Simulation summary

Mn2Fe3Al4 (space group I4/mmm) by DFT (r2SCAN) → maximum local magnetic moment 3.57 μB, saturation magnetic polarisation J$_s$ 0.00 T, magnitude of the spin polarization at the Fermi level 0.00 %, energy of the lowest non-ferromagnetic order relative to the ferromagnetic state -14 meV per magnetic atom
Bi$_2$Te$_2$S(0001) on silicon(111), coincidence cell 3 by r2SCAN+rVV10 with HSE06 band edges → ΔE$_v$ (film relative to the substrate) -0.317 eV, ΔE$_c$ (film relative to the substrate) -1.20 eV
gold(100) on top of KHgF$_3$(100) by r2SCAN+rVV10 (remark: this method failed a lab check: work of separation) → interfacial work of separation 1.14 J/m^2
Pm-3m TlBr(110) on C2/c ZrMo2O8(001) by r2SCAN+rVV10 → interfacial work of separation 0.449 J/m^2, shortest interatomic distance across the interface 2.75 Å, interfacial dipole shift -0.402 eV
P6/mmm YSi2(10-10) on F-43m BAs(110) by r2SCAN+rVV10 → shortest interatomic distance across the interface 1.95 Å, interfacial dipole shift -0.218 eV
AlNi in contact with amorphous hafnium oxide by r2SCAN with HSE06 band edges (remark: a learned potential made the glass; doubtful) → φ$_{Bp}$ 4.07 eV
scandium aluminate (110) on top of SrSi$_6$N$_8$(100) by r2SCAN+rVV10 → interfacial work of separation 3.22 J/m^2, shortest interatomic distance across the interface 1.66 Å, interfacial dipole shift -0.478 eV
P-4m2 Si3Ge(112) [diamond structure (110)] on P4/nmm SnO(001), fit 2 by r2SCAN+rVV10 → interfacial work of separation 0.864 J/m^2, shortest interatomic distance across the interface 2.59 Å, interfacial dipole shift 0.807 eV